Calculated properties

r²SCAN gives Pt5AlP [P4/mmm, #123] a plasma frequency of 3.0 eV, an RMS Fermi speed of 0.65 ×10⁶ m/s, an electronic density of states N(EF) for both spin directions of 0.13 per eV per atom, an electron–phonon coupling constant λ of 0.15, a transport electron-phonon coupling constant of 0.17 and a median phonon energy weighted by α_tr²F(ω)/ω of 8.0 meV.
PBEsol with spin–orbit coupling predicts that BaAuSn3 [I4mm, #107] has a plasma frequency of 4.3 eV, an RMS Fermi speed of 0.89 ×10⁶ m/s, an electronic density of states N(EF) for both spin directions of 0.25 per eV per atom, an electron–phonon coupling constant λ of 0.33, a transport electron-phonon coupling constant of 0.33 and a median phonon energy weighted by α_tr²F(ω)/ω of 8.1 meV.
GGA-PBEsol gives ScFe6Sn4Ge2 [P6/mmm, #191] a Drude plasma frequency for carriers of each spin separately of 1.3 eV, a per-spin electronic density of states D(EF) of 0.27 per eV per atom, an electron–phonon coupling constant λ for each spin channel of 0.45 and an electron–phonon transport coupling constant λtr for carriers of either spin of 0.47.
r²SCAN gives AlTi3N2 [P6_3/mmc, #194] an a-axis plasma energy of 2.9 eV and a c-axis plasma frequency of 2.4 eV.
r²SCAN predicts that Nb3Te [Pm-3n, #223] has a plasma frequency of 4.6 eV, an RMS Fermi speed of 0.54 ×10⁶ m/s, an electronic density of states N(EF) for both spin directions of 0.51 per eV per atom, an electron–phonon coupling constant λ of 0.62, a transport electron-phonon coupling constant of 0.64 and a median phonon energy weighted by α_tr²F(ω)/ω of 19 meV.
r²SCAN gives BaNi2Al9 [P6/mmm, #191] an a-axis plasma energy of 3.8 eV and a c-axis plasma frequency of 4.5 eV.
PBEsol with spin–orbit coupling gives IrSb [P6_3/mmc, #194] a plasma frequency of 6.2 eV, an RMS Fermi speed of 0.75 ×10⁶ m/s, a logarithmic average phonon frequency ω_log of 7.8 meV, a root-mean-square phonon energy ħω_2 weighted by electron–phonon coupling of 10 meV, a product λ⟨ω²⟩ of electron-phonon coupling strength and mean-square phonon energy of 100 meV² and a phonon energy at which the cumulative electron-phonon coupling λ(ω) reaches half its total of 6.8 meV.
r²SCAN predicts that Ni2AuSn4 [R-3m, #166] has an a-axis plasma energy of 6.5 eV and a c-axis plasma frequency of 4.2 eV.
r²SCAN predicts that HfVSi [P4/nmm] has a plasma frequency of 3.9 eV, an RMS Fermi speed of 0.49 ×10⁶ m/s, an electronic density of states N(EF) for both spin directions of 0.37 per eV per atom, an electron–phonon coupling constant λ of 0.19, a transport electron-phonon coupling constant of 0.21 and a median phonon energy weighted by α_tr²F(ω)/ω of 28 meV.
r²SCAN predicts that YCu2Ge2 [I4/mmm, #139] has a plasma frequency of 4.8 eV, an RMS Fermi speed of 0.79 ×10⁶ m/s, a logarithmic average phonon frequency ω_log of 15 meV, a root-mean-square phonon energy ħω_2 weighted by electron–phonon coupling of 18 meV, a product λ⟨ω²⟩ of electron-phonon coupling strength and mean-square phonon energy of 84 meV² and a phonon energy at which the cumulative electron-phonon coupling λ(ω) reaches half its total of 15 meV.
PBEsol with spin–orbit coupling gives LaPtSn [P-62m, #189] a plasma frequency of 2.0 eV, an RMS Fermi speed of 0.37 ×10⁶ m/s, an electronic density of states N(EF) for both spin directions of 0.27 per eV per atom, an electron–phonon coupling constant λ of 0.17, a transport electron-phonon coupling constant of 0.19 and a median phonon energy weighted by α_tr²F(ω)/ω of 9.8 meV.
r²SCAN predicts that dihafnium nitride (Hf2N) [P-3m1, #164] has a plasma frequency of 4.2 eV, an RMS Fermi speed of 0.39 ×10⁶ m/s, a logarithmic average phonon frequency ω_log of 18 meV, a root-mean-square phonon energy ħω_2 weighted by electron–phonon coupling of 27 meV, a product λ⟨ω²⟩ of electron-phonon coupling strength and mean-square phonon energy of 430 meV² and a phonon energy at which the cumulative electron-phonon coupling λ(ω) reaches half its total of 15 meV.
r²SCAN predicts that Zr8C5N3 [R-3m, #166] has an a-axis plasma energy of 5.7 eV and a c-axis plasma frequency of 5.6 eV.
r²SCAN gives TbRu2CP [Cmcm, #63] an a-axis plasma energy of 2.9 eV, a plasma energy ħω_p in the b direction of 2.6 eV and a c-axis plasma frequency of 4.1 eV.
r²SCAN gives YRh2Si2 [I4/mmm, #139] a plasma frequency of 4.3 eV, an RMS Fermi speed of 0.50 ×10⁶ m/s, a logarithmic average phonon frequency ω_log of 24 meV, a root-mean-square phonon energy ħω_2 weighted by electron–phonon coupling of 31 meV, a product λ⟨ω²⟩ of electron-phonon coupling strength and mean-square phonon energy of 320 meV² and a phonon energy at which the cumulative electron-phonon coupling λ(ω) reaches half its total of 21 meV.
r²SCAN predicts that Ca3Al2Si2 [Immm, #71] has an a-axis plasma energy of 3.2 eV, a plasma energy ħω_p in the b direction of 3.1 eV and a c-axis plasma frequency of 0.97 eV.